1. Ni₂Ge (space group Pmmn, No. 59): hybrid DFT (HSE06) computed band gap 0.00 eV
2. Ca2MnInO5 (space group P21): r²SCAN+U shifted to the HSE06 gap principal refractive index at 589 nm (8° from a) 2.00, refractive index along the b axis at 589 nm 2.03, refractive index at 589 nm for light polarized nearly perpendicular to the ab plane 2.11
3. NaCu3F7 (space group C2/c): DFT (r2SCAN) modulus of rigidity 29.8 GPa, modulus of elasticity 78.4 GPa, lateral contraction ratio ν 0.32, volumetric mass density 4.41 g/cm^3, inverse volume compressibility 66.0 GPa, universal anisotropic index 0.89
4. Sr2CaSbO6 (space group P21/c): DFT (r2SCAN) nearest-neighbour bond length d(Sb–O) 1.98 Å, nearest-neighbour bond length d(Ca–O) 2.28 Å, nearest-neighbour bond length d(Sr–O) 2.52 Å
5. scheelite-type LuPO₄: r²SCAN shifted to the HSE06 gap long-wavelength limit of the optical refractive index n∞ 1.82, electronic part of the relative permittivity (εel) 3.32, n(589 nm) 1.84, birefringence Δn at long wavelengths 0.014, birefringence Δn at 589 nm 0.015, Abbe no. 77 [observed: LuPO4 (I41/amd): refractive index = 1.855 (at 589 nm, along c)]
6. SrZn11Ga (space group C2/m): DFT (r2SCAN) V/N 16.0 Å^3/atom
7. C₁₂H₈N₂O₆S (space group Pmn2₁, No. 31): r²SCAN+rVV10 C 2p orbital occupancy per atom 2.9, occupied C 2p band center relative to the valence band maximum -4.14 eV, H 1s orbital occupancy per atom 0.7, occupied H 1s band center relative to the valence band maximum -5.13 eV, O 2p orbital occupancy per atom 4.5, occupied O 2p band center relative to the valence band maximum -2.63 eV
8. NbNi4Ag (space group F-43m): DFT (r2SCAN) Nb 4d orbital occupancy per atom 4.4, occupied Nb 4d band center relative to the Fermi level -3.05 eV, Ni 3d orbital occupancy per atom 8.8, occupied Ni 3d band center relative to the Fermi level -2.22 eV, Ag 4d orbital occupancy per atom 9.7, occupied Ag 4d band center relative to the Fermi level -5.58 eV